Calculated properties

formula	symmetry	system	functional	result
C7H8N4S	P21	-	r²SCAN+rVV10	energy separation ΔE to the next valence band 0.15 eV
Y-Mn-Sn compound Y2MnSn2	C2/m, No. 12	-	DFT-r2SCAN	ħω_p 1.36 eV; rms Fermi velocity ⟨v_F²⟩^(1/2) 2.43 ×10⁵ m/s; ρλ 73.3 ×10⁻¹⁶ Ω m²; minimum plasma frequency 1.11 eV; highest plasma frequency ω_p in any direction 1.66 eV; resistivity–mean free path product along the best axis 50.6 ×10⁻¹⁶ Ω m²
Sr-Mg-Ga compound SrMgGa	C2/m, No. 12	-	DFT-r2SCAN	average Bader volume of Sr 22.6 Å³; average Bader volume of Mg 18.1 Å³; average Bader volume of Ga 43.1 Å³
Sc-Os-Rh compound Sc2OsRh	Fm-3m, No. 225	189Os nuclear gamma resonance (NGR) spectrum	DFT-r2SCAN	osmium isomer shift δ_IS (rel. to Ir-189 source) -0.96 mm/s; Os quadrupole coupling constant 0.00 mm/s